Simulation summary

BaCaBeSb2 (Cmc21), at 1.5 GPa by r2SCANh+SOC → calculated E_gap 0.58 eV
Heusler TaRu2Al (Fm-3m) by HSE06 → volume 14.4 Å³ per atom